HSE06 predicts that Mg14NiCrO16 (P4/mmm) has a calculated band gap of 0.00 eV.